Calculated properties

We ran r2SCAN+rVV10 on the etch step (*O)3SiCl + HF(g) → (*O)2SiClF + *OH (HF breaking the Si-O back bond) on noncrystalline SiO₂ surface with 4.1 OH per 100 Å² (Si center with bond distances of 1.61, 1.63 and 1.64 Å to O and 2.01 Å to Cl before reaction, 1.64 Å bond cleaved, 1.45 nm² simulation cell) (remark: not checked against measurements; one patch of a glass that a learned potential made; one site of one small amorphous model; the surface is metastable, as it has a lower form) and found that its adsorption energy of the pre-reaction complex (negative if exothermic) is -0.68 eV, its energy of reaction (infinitely separated reactants to product) is -1.29 eV and its energy change on forming the product from the separated reactants at the most favourable site identified is -1.67 eV.
When the reaction Ge2H6(g) → GeH3* + GeH3* (dissociative adsorption; the two halves go to facing atoms of two dimer rows) at whichever two nearby dimer atoms give the lowest path (bare Si and bare Si) on clean Si(001)-2×1, strained by −1.5% in its plane (2.29 nm² cell) is calculated with RPBE//r2SCAN+rVV10 (remark: not checked against measurements), the precursor-state adsorption energy before reaction (negative = bound) is 0.02 eV and the best-site reaction energy, separated reactants to product (best of the sites found) is -1.69 eV.
When the ligand transfer O* + SiF4 → O-SiF3* + F*, which hands F to a top Al atom (originally bonded to 3 O) on pristine α-Al₂O₃(0001) (surface unit cell of 1.37 nm²) is calculated with ωB97M-V//r2SCAN+rVV10 (remark: not checked against measurements), the adsorption energy of the unreacted molecule (negative = exothermic) is -2.25 eV and the product energy with respect to the separated reactants is -3.26 eV.
When the etch step (*N)2(*NH)SiF + HF(g) → (*N)2SiF2···*NH2 (HF adding across the Si-N back bond (to *NH); biaxially strained by +2%) on (0001) face of beta-Si₃N₄ carrying 6.0 NH₂ and 6.0 NH groups per square nanometer (1.56 nm² supercell) is calculated with RPBE//r2SCAN+rVV10 (remark: not checked against measurements), the adsorption energy of the pre-reaction complex (negative if exothermic) is -0.26 eV, the energy of reaction (infinitely separated reactants to product) is 0.69 eV and the energy change on forming the product from the separated reactants at the most favourable site identified is 0.56 eV.
When the etch step HCl(g) → Cl (on 1 Hf) + H (on 1 O) (HCl splitting its H-Cl bond, starting over Hf and O) on a-HfO₂, surface OH number density = 6.7 per nm² (surface unit cell of 1.19 nm²) is calculated with HSE06-D3(BJ)//r2SCAN+rVV10 (remark: not checked against measurements; one patch of a glass that a learned potential made), the adsorption energy of the unreacted molecule (negative = exothermic) is -0.46 eV and the product energy with respect to the separated reactants is -1.20 eV.
When the reaction SiMe3(NMe2) → SiMe3* + NMe2* (dissociative adsorption) on bare Cu(100) surface (surface cell area 1.01 nm²) is calculated with rev-vdW-DF2//r2SCAN+rVV10 (remark: not checked against measurements), the precursor-state adsorption energy before reaction (negative = bound) is -0.76 eV and the E_rxn (product vs. separated reactants) is -0.35 eV.
We ran RPBE//r2SCAN+rVV10 on the reaction GeH4(g) → GeH3* + H* (dissociative adsorption) at the two atoms of one dimer (bare Si and bare Si) on clean Si₀.₇₅Ge₀.₂₅(001) 2x1 (surface cell area 2.41 nm²) (remark: not checked against measurements; one random arrangement of the alloy) and found that its precursor-state adsorption energy before reaction (negative = bound) is 0.07 eV and its E_rxn (product vs. separated reactants) is -1.75 eV.
We ran rev-vdW-DF2//r2SCAN+rVV10 on the etch step (*Ge)2(*GeH)GeF + HCl(g) → (*Ge)2GeClF + *GeH2 (HCl breaking the Ge-Ge dimer bond) on Ge(100)-2×1 with the dangling bond of every dimer atom saturated by one H (1.28 nm² supercell) (remark: not checked against measurements) and found that its adsorption energy of the pre-reaction complex (negative if exothermic) is -0.33 eV and its energy of reaction (infinitely separated reactants to product) is -0.71 eV.
We ran HSE06-D3(BJ)//r2SCAN+rVV10 on the reaction HCl(g) → Cl* + H* (dissociative adsorption) at the two atoms of one dimer (bare As and bare As) on adsorbate-free c(4×4)β GaAs(001) (mid-block dimer, 1.28 nm² periodic cell) (remark: not checked against measurements) and found that its precursor-state adsorption energy before reaction (negative = bound) is -0.24 eV and its E_rxn (product vs. separated reactants) is 0.53 eV.
When the reaction MoO2Cl2 → MoO2Cl* + Cl* (dissociative adsorption) on InP(110) surface, no adsorbates or surface termination groups (surface cell area 1.47 nm²) is calculated with rev-vdW-DF2//r2SCAN+rVV10 (remark: not checked against measurements), the precursor-state adsorption energy before reaction (negative = bound) is -1.34 eV and the E_rxn (product vs. separated reactants) is -1.72 eV.
When the ligand transfer F* + TiCl4 → Cl* + TiFCl3, which hands Cl to a top Zr atom (originally bonded to 5 F and 3 O) on fluorinated m-ZrO₂(1̄11) with 18.0 F/nm² (surface unit cell of 1.33 nm²) is calculated with ωB97M-V//r2SCAN+rVV10 (remark: not checked against measurements; the starting site has a lower form; the surface is metastable, as it has a lower form), the adsorption energy of the unreacted molecule (negative = exothermic) is -1.12 eV, the reaction energy with products still adsorbed, relative to the separated reactants is -0.57 eV and the energy change of reaction at infinite separation of reactants and products, using the lowest-energy form of the surface found is 0.16 eV.
We ran rev-vdW-DF2//r2SCAN+rVV10 on the reaction Al(CH3)3(g) → Al(CH3)2* + CH3* (dissociative adsorption) at two neighbouring top atoms (bare Si and bare Si) on otherwise H-terminated 4H-SiC(0001) (surface cell area 0.98 nm²) (remark: not checked against measurements; its electronic state is in doubt) and found that its precursor-state adsorption energy before reaction (negative = bound) is -0.46 eV and its E_rxn (product vs. separated reactants) is -3.29 eV.
When the reaction O-H* + InMe3 → O-InMe2* + CH4 (first ligand exchange) on hydroxylated MgO(111), with 13.1 bridging OH per nm² (0.91 nm² surface cell) is calculated with r2SCAN+rVV10 (remark: not checked against measurements), the energy of adsorption of the unreacted species (exothermic taken as negative) is -1.16 eV, the energy of reaction ΔEr (reactants and products both separated) is -1.45 eV, the relative energy of the adsorbed product state before desorption (separated reactants = 0) is -1.64 eV and the desorption energy E_des of the gaseous product is 0.19 eV.
We ran rev-vdW-DF2//r2SCAN+rVV10 on the reaction BH3(g) → BH2* + H* (dissociative adsorption) at the two atoms of one dimer (bare Si and bare Si) on clean Si₀.₂₅Ge₀.₇₅(001) 2x1 (surface cell area 2.51 nm²) (remark: not checked against measurements; one random arrangement of the alloy) and found that its precursor-state adsorption energy before reaction (negative = bound) is -1.89 eV and its E_rxn (product vs. separated reactants) is -1.83 eV.
When the etch step (*Ge)(*Si)SiCl2 + HCl(g) → (*Si)SiCl3 + *GeH (HCl breaking the Si-Ge back bond; once the site has reacted with 1 HCl) on Si₀.₅Ge₀.₅(100) 2×1 with a single Cl bonded to each dimer atom (surface unit cell of 1.22 nm²) is calculated with rev-vdW-DF2//r2SCAN+rVV10 (remark: not checked against measurements; includes the strain of a crowded layer; one random arrangement of the alloy), the adsorption energy of the unreacted molecule (negative = exothermic) is -0.16 eV and the minimum ΔE_rxn over the sites sampled (separated reactants → product) is -0.23 eV.
When the reaction NH3(g) → NH2* + H* (dissociative adsorption; NH2 goes to the Ga atom and H to the N atom) at two bonded surface atoms (bare Ga and bare N) on pristine GaN(101̄0) surface with +3.0% strain applied in the surface plane (surface cell area 1.40 nm²) is calculated with ωB97M-V//r2SCAN+rVV10 (remark: not checked against measurements), the precursor-state adsorption energy before reaction (negative = bound) is -1.52 eV and the E_rxn (product vs. separated reactants) is -1.98 eV.